Task: estimate the DD-RSH-CAM result for the point defect V_Cu in CuGa₃As₂Se₂ (space group P4̄m2, No. 115).
Answer: ε(0/1−) − Ev 0.05 eV and Ec − ε(0/1−) 1.24 eV

Q: What does r2SCAN with HSE06 band edges give for Zr on Lu's site in Lu2O3 (space group Ia-3) (site 8a at 0 0 0) (remark: further charges may be stable)?
A: The number of unpaired spins in charge state +1 is 0.00 and the number of unpaired spins in charge state 0 is 1.

Task: estimate the DD-RSH-CAM result for the point defect Mg_Al in In₃AlSb₄ (space group P4̄3m, No. 215).
Answer: ε(0/1−) − Ev 0.02 eV and Ec − ε(0/1−) 0.90 eV

Task: estimate the DFT (r2SCAN) result for a (001)-oriented Co₄Ni₃ surface (space group Immm, No. 71) (outermost layer a half layer of Co, subsurface Ni, Co, Ni, Co and Co and, on the other side, outermost layer a half layer of Co, subsurface Ni, Co and Co).
Answer: average surface energy 2.66 J/m^2 and directionally averaged mean tensile surface stress f 2.1 N/m

Q: What does DFT (r2SCAN) give for the random-alloy phase of Cu₂Zn₀.₇₅Mg₀.₂₅SiS₄ (space group Pmn2₁, No. 31)?
A: The ΔEf is -0.72 eV per atom.

Q: What does hybrid DFT (HSE06) give for a (110)-oriented chalcopyrite zinc silicon nitride surface (outermost layer N, subsurface ZnSi, from the bulk band edges)?
A: The ionization energy is 7.11 eV.

Q: What does hybrid DFT (HSE06) give for the point defect Li_Zn in Zn₂TeSe (space group Cm, No. 8) (Wyckoff position 2a (0.75, 0, 0.22))?
A: The ε(0/1−) − Ev is 0.05 eV and the Ec − ε(0/1−) is 2.05 eV.

Task: estimate the r2SCAN+rVV10 result for a (110)-oriented Ba₃P₄ surface (space group Fdd2, No. 43) (outermost layer P, subsurface Ba).
Answer: surface energy per unit area 0.65 J/m^2

Task: estimate the r2SCAN+rVV10 with HSE06 band edges result for the point defect V_Al in aluminum selenide (space group Cc, No. 9) (Wyckoff position 4a (0, 0.08, 0)) (remark: further charges may be stable).
Answer: ZPL for capture of a valence-band hole (initial charge state -2) 1.81 eV, relaxation energy for hole capture in charge state -2 0.89 eV, mean phonon energy of the q → q + 1 hole-capture transition with q = -2 13 meV, lower-bound estimate of the Huang–Rhys parameter S for hole trapping in charge state -2 68.3, crossing-point barrier for nonradiative multiphonon hole capture by the center in charge state -2 0.23 eV and luminescence band maximum for radiative capture of a hole by the defect with charge -2 0.91 eV

Q: What does r2SCAN with HSE06 band edges give for Cl on O's site in BaSn(PO4)2 (space group C2/m) (site 4i at 0.31 0 0.88, in the growth that favours it most)?
A: The defect formation energy E^f for a mid-gap Fermi level is 0.89 eV.

Task: estimate the PBE0 result for the N_O-Ga_Zn complex in IGZO (space group P2/m, No. 10) (ordered alloy phase).
Answer: ε(1+/0) − Ev 1.77 eV

Task: estimate the r2SCAN+rVV10 result for a (100)-oriented pyrite-type manganese ditelluride surface (space group Pa3̄, No. 205) (outermost layer Te, subsurface Mn).
Answer: shift of the outer Te atoms toward the vacuum, relative to the slab midplane 0.08 Å